First-principles data

DFT (r2SCAN) predicts that CuAuCdO (space group P4mm) has a volume of 13.9 Å³/atom.
r2SCAN+rVV10 gives La3CuO5 (space group P-1) a volume of 16.6 Å³/atom.
r2SCAN+rVV10 gives BeAl₂Sn₂N₄ (space group P3m1) a ΔHf of -0.64 eV/atom.
r2SCAN+rVV10 predicts that a (201̄) slab of CdAlSbSe (space group Cc) has a surface formation energy of 0.56 J/m².
DFT (r2SCAN) predicts that YNiZn4 (space group Cmmm) has a bulk modulus B of 103 GPa.
r2SCAN+rVV10 gives the (01-12) surface of Sr2CdO3 (space group P-3m1) an ionization energy of 4.07 eV.
DFT (r2SCAN) predicts that WB₆ (space group R3̄m) has a ΔHf of -0.09 eV/atom.
r2SCAN+rVV10 gives Ga(CO₃)F (space group P2/c) a calculated band gap of 4.87 eV.